Al4In2Ga2Te3Se5 in Pm
functional: MACE-MPA-0+D3(BJ) (machine-learned potential)
average volume per atom: 28.0 Å3/atom

CdAg5In2 in #139
functional: r²SCAN
average volume per atom: 18.8 Å3/atom

NbSiC2 in #8
functional: GGA-PBE
average volume per atom: 11.9 Å3/atom

MgZnF4 in #113
functional: SevenNet-0 (machine-learned potential)
average volume per atom: 11.8 Å3/atom

Ga5AsSb4 in #8
functional: r²SCAN
average volume per atom: 27.6 Å3/atom

Pb2LaPO6 in #225
functional: MACE-MPA-0 (machine-learned potential)
average volume per atom: 13.7 Å3/atom

CaZnSnSe4 in #39
functional: GGA-PBEsol
average volume per atom: 27.2 Å3/atom

GaB5Sb6 in #8
functional: GGA-PBE
average volume per atom: 20.0 Å3/atom